r2SCAN on r2SCAN+rVV10 geometries gives a surface Mo atom (bonded to 10 Mo, and to N and Ta of the adsorbate; 0.2 Å above the adsorbate-free surface's top heavy atom; one of 3 alike) beside intact adsorbed Ta(NMe2)5 on bare Mo(110) slab (coverage 0.89 per nm²) (remark: partly dissociated, with a bond stretched by over 18%; at best metastable, as a reacted form is lower) a Bader charge of Mo (ground state) of 0.15 e, a Bader charge of Mo (with the core hole, counting its charge) of -0.30 e and a range of the initial-state Mo 3d5/2 shifts over the like atoms (highest less lowest) of 0.06 eV.